Lanthanum-site rhodium in hexagonal lanthanum oxide was studied in r2SCAN with HSE06 band edges (remark: less sure for a partly filled d or f shell; r2SCAN misplaces the host's 4f levels; the carriers may be the host's own; a charge may not be stable; the host's gap may be too narrow), where its (5+/3+) defect level above the top of the valence band equals 0.64 eV and its (5+/3+) defect level below the bottom of the conduction band equals 4.64 eV.

Hf(NEtMe)4 adsorbed on fluorinated wurtzite ZnO(10-10), with 11.9 F per nm² (coverage 0.50 per nm², intact) was studied in HSE06-D3//r2SCAN+rVV10 (remark: not checked against measurements; the surface is metastable, as it has a lower form; a bond of the surface opens), where its E_slab+ads − E_slab − E_ads,free equals -2.68 eV.

Within ωB97M-V/C-PCM//B3LYP-D4, the attack of OH⁻ in water that breaks the Si-Si dimer bond (SiH-Si) of a nine-atom Si(100) cage capped with H (a silicon cluster model) (3 further explicit waters, etchant at 1 mol/L, associative path) (remark: this method missed its lab check) is found to have a ΔGRC relative to isolated reactants (T = 25 °C) of 39.9 kJ mol⁻¹, a relative Gibbs energy of TS1 (Si-O formation, 25 °C, separated reactants taken as zero) of 42.8 kJ mol⁻¹, a Gibbs free energy of the first intermediate (adduct) relative to the separated reactants at 25 °C of 22.8 kJ mol⁻¹, a free energy of the Si–Si cleavage transition state TS2 at 25 °C relative to the reactants at infinite separation of 40.9 kJ mol⁻¹, a ΔG of the second intermediate vs. separated reactants (bond broken, new group bound to the center, 25 °C) of -3.0 kJ mol⁻¹ and a ΔG(separated reactants → H-transfer TS3) at 25 °C of 11.9 kJ mol⁻¹.

the reaction Sc(acac)3(g) + 6 Al(CH3CH(CH2)CH3)3(g) → Al3Sc(s) + 3 Al(CH3CH(CH2)CH3)2(acac)(g) + 6 CH3CH(CH3)CH3(g) + 6 CH3C(CH2)CH3(g) (acac: acetylacetonate) was studied in RPBE//rev-vdW-DF2 (remark: this method missed its lab check, putting depositions too far uphill), where its ΔE_rxn (electronic) equals -3.68 eV, its Gibbs free energy of reaction at 200 °C and 1 bar partial pressure of each gas equals -9.43 eV, its Gibbs free energy of reaction at 300 °C and 1 bar partial pressure of each gas equals -10.57 eV and its Gibbs free energy of reaction at 400 °C and 1 bar partial pressure of each gas equals -11.68 eV.

Within r2SCAN-D4/SMD//B3LYP-D4 with 12 explicit outer waters, the aqueous half-reaction [Fe(C3H2O4)(H2O)4]⁺ + e⁻ ⇌ [Fe(C3H2O4)(H2O)4] (ligand, in any protonation state: malonate) (remark: the method's mean absolute error on like measurements is 0.30 V) is found to have a standard half-cell reduction potential versus SHE of -0.07 V.

Within CCSD(T)//ωB97X-D3(BJ), the gas-phase addition pathway from MoOF4 + N2H4 to Mo(NH2NH)(OH)F4 (remark: not checked against measurements; its basis overbinds saddles with such heavy atoms, so the barrier is probably too low) is found to have a 298 K activation enthalpy for the singlet channel measured from the separated-reactant asymptote of 58.7 kJ mol⁻¹.

One triplet O2 molecule in amorphous H12Si108 (a-Si:H, 10 at.% H) (at one cell's lowest site, centred 2.22 Å from the nearest atom of the undisturbed glass, closest contact O to H 2.35 Å) was studied in r2SCAN+rVV10 (remark: not checked against measurements; a learned potential made the glass; the search can miss sites where the gas takes an electron or reacts; for the intact gas, which may also react with the glass), where its E(host + dissolved gas) − E(host) − E(free gas) equals -0.04 eV and its zero-point vibrational energy (ZPVE) correction to the solution energy equals 0.02 eV.

Within HSE06 hybrid DFT, Si migration by the interstitial mechanism in zinc-blende GaAs in F-43m (path: the lowest for long-range travel, charge +2) is found to have a diffusion barrier of 1.07 eV.

Within r2SCAN meta-GGA, an O atom (bonded to 2 In and 2 Zn at 2.03 to 2.20 Å) in amorphous mixed oxide of indium, gallium and zinc in the atomic proportions 4:2:3 (defect-free, quenched sample 5) (remark: such values missed their lab check; a learned potential made the glass) is found to have a ¹⁷O C_Q of -1.82 MHz and a quadrupole asymmetry parameter η of 0.49.

Within scalar-relativistic ωB97M-V, an isolated La⁰–La⁰ atom pair (lowest electronic state found, relative to the separate atoms) (remark: not checked against measurements) is found to have an interatomic potential energy U(r) at r = 0.35 Å of 11121.7 eV, an interatomic potential energy U(r) at r = 0.4 Å of 7654.4 eV, an interatomic potential energy U(r) at r = 0.45 Å of 5427.4 eV, an interatomic potential energy U(r) at r = 0.5 Å of 3829.2 eV, an interatomic potential energy U(r) at r = 0.6 Å of 2087.4 eV and an interatomic potential energy U(r) at r = 0.7 Å of 1256.4 eV.

Within HSE06 on r2SCAN+rVV10 geometries, a vacant O site at the 180° domain wall lying in the (100) plane of the polar o-phase (Pca2₁) of HfO2 (with the tetragonal pattern reversed and the polar layers in register, charge +2, defect at (0.25, 0.75, 0.25) of the non-polar parent's cell, 3-fold O site, one defect per 51 Å² of wall) (remark: not checked against measurements; uncorrected for its images' field, which can attract the wall) is found to have an absolute energy difference between the two domains of 0.002 eV.

the reaction VO2⁺(g) → VO(g) + O⁺(g) was studied in ωB97M-V//ωB97X-D3(BJ) (remark: not checked against measurements; unsure, as CCSD(T) disagrees; the double hybrid and the other functionals disagree), where its energy change on dissociation at 0 K equals 10.37 eV.